We ran GGA-PBE on Ru at the Co position (RuCo) in D019 MoCo<sub>3</sub> (1 in 18) and found that its mean density of states in a window of roughly ±0.4 eV centred on E<sub>F</sub> is 0.931 states/eV per atom, its spin polarization ratio near the Fermi energy is -2.10 %, its total magnetization of the cell is 5.707 Bohr magnetons and its largest local spin magnetic moment μ<sub>spin</sub> is 0.554 Bohr magnetons.
When a neutral N interstitial (N<sub>i</sub>) in pyrite-type PtSb<sub>2</sub> (#205) (24-atom cell) is calculated with r²SCAN, the mean density of states in a window of roughly ±0.4 eV centred on E<sub>F</sub> is 0.225 states/eV per atom.
When YNiAl (#189) is calculated with GGA-PBE, the mean density of states in a window of roughly ±0.4 eV centred on E<sub>F</sub> is 0.745 states/eV per atom.
When In at the Pd position (InPd) in Pt<sub>2</sub>Pd<sub>2</sub>GeSn (#47) (25% In) is calculated with GGA-PBE, the mean density of states in a window of roughly ±0.4 eV centred on E<sub>F</sub> is 0.398 states/eV per atom.
When Y at the Hf position (YHf) in Hf<sub>2</sub>CSn MAX phase (25% Y) is calculated with GGA-PBE, the mean density of states in a window of roughly ±0.4 eV centred on E<sub>F</sub> is 0.336 states/eV per atom.
We ran r²SCAN on Zn substituting for Al in V2AlC MAX phase (P63/mmc) (1 in 8) and found that its mean density of states in a window of roughly ±0.4 eV centred on E<sub>F</sub> is 0.533 states/eV per atom.
We ran GGA-PBEsol on a neutral Si-on-Te antisite in Hf2GeSiTe2 (P-4m2) (24-atom cell) and found that its mean density of states in a window of roughly ±0.4 eV centred on E<sub>F</sub> is 0.245 states/eV per atom.
We ran GGA-PBEsol on neutral antisite In on the As sublattice (InAs) in In<sub>3</sub>AsSb<sub>2</sub> (#156) (24-atom cell) and found that its mean density of states in a window of roughly ±0.4 eV centred on E<sub>F</sub> is 0.241 states/eV per atom.
We ran LAK on As at the Si position (AsSi) in Sn<sub>3</sub>Ge<sub>2</sub>Si (#156) (1 in 4) and found that its mean density of states in a window of roughly ±0.4 eV centred on E<sub>F</sub> is 0.156 states/eV per atom.
When a neutral S interstitial in NbSSe (P-6m2) (36-atom cell) is calculated with PBE+D3(BJ), the mean density of states in a window of roughly ±0.4 eV centred on E<sub>F</sub> is 0.529 states/eV per atom.
When Sb at the Ge position (SbGe) in GeCSi<sub>6</sub> (#146) (1 in 4) is calculated with GGA-PBEsol (remark: doubtful), the mean density of states in a window of roughly ±0.4 eV centred on E<sub>F</sub> is 0.205 states/eV per atom.
When a neutral Se monovacancy (VSe) in PtSeTe (#156) (27-atom cell) is calculated with vdW-DF-cx, the mean density of states in a window of roughly ±0.4 eV centred on E<sub>F</sub> is 0.367 states/eV per atom.
We ran GGA-PBEsol on W<sub>4</sub>CrN<sub>5</sub> (#38) and found that its mean density of states in a window of roughly ±0.4 eV centred on E<sub>F</sub> is 0.580 states/eV per atom.
We ran GGA-PBEsol on a neutral Ba vacancy in BaHg (Pm-3m) (32-atom cell) and found that its mean density of states in a window of roughly ±0.4 eV centred on E<sub>F</sub> is 0.733 states/eV per atom.
We ran GGA-PBE on CeB2C2 (P4/mbm) (remark: doubtful) and found that its mean density of states in a window of roughly ±0.4 eV centred on E<sub>F</sub> is 0.851 states/eV per atom and its spin polarization ratio near the Fermi energy is 50.85 %.
When a neutral Al monovacancy (VAl) in Zr<sub>5</sub>Al<sub>2</sub>C<sub>3</sub> (#166) (30-atom cell) is calculated with GGA-PBE, the mean density of states in a window of roughly ±0.4 eV centred on E<sub>F</sub> is 0.417 states/eV per atom.
We ran revPBE+D3(BJ) on SrCuSb (#194) and found that its mean density of states in a window of roughly ±0.4 eV centred on E<sub>F</sub> is 0.128 states/eV per atom.
We ran vdW-DF-C09 on P at the C position (PC) in Ti<sub>2</sub>CN (#166) (1 in 7) and found that its mean density of states in a window of roughly ±0.4 eV centred on E<sub>F</sub> is 0.320 states/eV per atom.
We ran r2SCAN+D3(BJ) on SrN2 (I4/mmm) and found that its mean density of states in a window of roughly ±0.4 eV centred on E<sub>F</sub> is 0.515 states/eV per atom.
We ran GGA-PBEsol on Zn substituting for Co in RhCoAl2 (P4/mmm) (25% Zn) and found that its mean density of states in a window of roughly ±0.4 eV centred on E<sub>F</sub> is 0.463 states/eV per atom, its spin polarization ratio near the Fermi energy is 3.11 %, its total magnetization of the cell is 0.942 Bohr magnetons and its largest local spin magnetic moment μ<sub>spin</sub> is 0.356 Bohr magnetons.
When Hf3ZrN4 (Pm-3m) is calculated with GGA-PBE, the mean density of states in a window of roughly ±0.4 eV centred on E<sub>F</sub> is 0.308 states/eV per atom.
We ran vdW-DF-cx on Lu at the Ta position (LuTa) in TaNbSSe<sub>3</sub> (#156) (1 in 4) and found that its mean density of states in a window of roughly ±0.4 eV centred on E<sub>F</sub> is 0.571 states/eV per atom.
We ran LAK on fluorite-type NiSi<sub>2</sub> and found that its mean density of states in a window of roughly ±0.4 eV centred on E<sub>F</sub> is 0.258 states/eV per atom.
When Sb substituting for Ta in TaNbN (P31m) (11.1% Sb) is calculated with r²SCAN, the mean density of states in a window of roughly ±0.4 eV centred on E<sub>F</sub> is 0.377 states/eV per atom.